| Formula | System | Method | Shortest Ti–N bond [Å] | Ti-N bond length (max) [Å] | Ti–C bond length to the adsorbate [Å] |
|---|---|---|---|---|---|
| clean (100) surface of TiN | surface Ti atom (bonded to 5 N, and to C of the adsorbate; 0.1 Å below the adsorbate-free surface's top heavy atom; one of 2 alike) beside intact adsorbed benzaldehyde, adsorbate coverage of 0.86 per nm² | r²SCAN+rVV10 | 2.05 | 2.13 | 2.62 |